crystal  space group  system  method  remark  E_f [eV]
LiTiP2O7  P21  neutral O vacancy (site 6 of 7), 44-atom cell, from the pure elements  r²SCAN+rVV10  -  4.57
La4RhO7  C2/m  neutral La interstitial, 36-atom cell, from the pure elements  HSE06  doubtful: it includes the strain energy of another functional's geometry  -2.88
Br6K2SnSr  R3, no. 146  point defect K_i×, supercell size: 30 atoms, reference: pure elements  PBEsol  -  0.11
B2FeTa2  P4/mbm, no. 127  point defect V_B×, supercell size: 30 atoms, reference: pure elements  HSE06  doubtful: it includes the strain energy of another functional's geometry  3.34
ordered Ba0.5Ca0.5Pd5  Pmmm, no. 47  point defect V_Pd× (site 3 of 5), supercell size: 24 atoms, reference: pure elements  MACE-MPA-0 (machine-learned potential)  -  0.83
AgAl4Co2Ni  Cmmm, no. 65  point defect Ag_Al×, supercell size: 32 atoms, reference: pure elements  r²SCAN+rVV10  -  1.56
BrLi10N3  P-6m2, no. 187  point defect Xe_i×, supercell size: 28 atoms, reference: pure elements  HSE06  -  3.92
SrCa3Rh  P-1  neutral Rh vacancy, 30-atom cell, from the pure elements  BEEF-vdW  doubtful: it includes the strain energy of another functional's geometry  1.45
Al4ScTi2  I4/mmm, no. 139  point defect V_Ti×, supercell size: 28 atoms, reference: pure elements  r²SCAN+D3(BJ)-ATM  -  2.57
RuPdGa2  Fm-3m  neutral Pd-on-Ga antisite, 32-atom cell, from the pure elements  MS0  doubtful: it includes the strain energy of another functional's geometry  0.59
AgGe4Pt3Y2  P-4m2, no. 115  point defect V_Pt× (4-fold site), supercell size: 30 atoms, reference: pure elements  SevenNet-l3i5 (machine-learned potential)  -  1.79
GaMgS4Y  Imma, no. 74  point defect Mg_Ga×, supercell size: 28 atoms, reference: pure elements  HSE06  doubtful: it includes the strain energy of another functional's geometry  0.25
In3Ir  Cmcm, no. 63  point defect V_Ir×, in the indium-rich limit, using a cell of 24 atoms  HSE06  doubtful: it includes the strain energy of another functional's geometry  0.15
Pt2ScZn  I4/mmm, no. 139  point defect V_Sc×, supercell size: 32 atoms, reference: pure elements  r²SCAN+rVV10  -  3.73
AgBaGa6  P4/mmm, no. 123  point defect V_Ba×, supercell size: 32 atoms, reference: pure elements  r2SCAN  -  3.33
OSc2Y2  P4/mmm, no. 123  point defect Sc_Y×, supercell size: 30 atoms, reference: pure elements  PBEsol  -  0.23
ordered Hf0.75Zr0.25S0.5Se1.5  P1, no. 1  point defect V_Se× (site 4 of 4), supercell size: 36 atoms, reference: pure elements  SevenNet-l3i5+D3(BJ) (machine-learned potential)  -  2.49
CMoN4Nb4  P3m1, no. 156  point defect V_Nb× (site 4 of 4), supercell size: 40 atoms, reference: pure elements  LDA  doubtful: it includes the strain energy of another functional's geometry  4.43
ScPd6Sb  P4/mmm  neutral Sc vacancy, 32-atom cell, from the pure elements  r2SCAN  -  4.32
C5Si7  Pm, no. 6  point defect Li_i×, in the carbon-rich limit, using a cell of 24 atoms  r2SCAN  -  0.44
Co3Pt5  Cmmm, no. 65  point defect V_Co× (next to 2 Co and 10 Pt), in the cobalt-rich limit, using a cell of 32 atoms  PET-OMat-S (machine-learned potential)  -  0.96
IrRh4Sb3Sr2  P-4m2, no. 115  point defect V_Sb× (5-fold site), supercell size: 30 atoms, reference: pure elements  PET-MAD-S 1.6 (machine-learned potential)  -  3.32
CrPO5  Cc  neutral P-on-Cr antisite, 28-atom cell, from the pure elements  mBEEF  doubtful: it includes the strain energy of another functional's geometry  0.49
Al9Mo2Ni  P1, no. 1  point defect N_i×, supercell size: 36 atoms, reference: pure elements  optB88-vdW  doubtful: it includes the strain energy of another functional's geometry  -0.35
Cu6O8Sc  Fm-3m, no. 225  point defect V_O×, supercell size: 30 atoms, reference: pure elements  r2SCAN  -  2.27
VMo2TaS8  Pmm2  neutral S vacancy (next to 2 Mo and 1 V), 24-atom cell, from the pure elements  HSE06+D3(BJ)  doubtful: it includes the strain energy of another functional's geometry  3.40
AsB4P2Sb  R3m, no. 160  point defect V_As×, supercell size: 72 atoms, reference: pure elements  r²SCAN+D3(BJ)-ATM  doubtful: it includes the strain energy of another functional's geometry  5.68
Ce2Ga10Ni  I4/mmm, no. 139  point defect V_Ga× (site 2 of 4), supercell size: 26 atoms, reference: pure elements  PBEsol  doubtful  0.05
Ir2Yb  Fd-3m, no. 227  point defect N_i×, in the iridium-rich limit, using a cell of 24 atoms  LAK  doubtful: it includes the strain energy of another functional's geometry  0.91
Bi5Sr8Zn  I-4, no. 82  point defect V_Bi× (site 1 of 2), supercell size: 28 atoms, reference: pure elements  PET-OMAD-S (machine-learned potential)  -  2.45
FeMnNi4Pt2  Pmm2, no. 25  point defect Pt_Ni× (site 1 of 4), supercell size: 32 atoms, reference: pure elements  r2SCAN  -  -0.04
Cs4HClBr2  P2/m  neutral Br vacancy (site 2 of 2), 32-atom cell, from the pure elements  r²SCAN+D3(BJ)-ATM  -  4.55